We ran rev-vdW-DF2 on rhombohedral barium titanium phosphide BaTiP$_{2}$ in R$\bar{3}$m, No. 166 (fixed BaHfP$_{2}$ cell) and found that its near-Fermi-level density of states (DOS, window half-width ≈ 0.2 eV) is 0.262 states/eV per atom and its mean magnitude of the group velocity on the Fermi surface is 4.525 10⁵ m/s.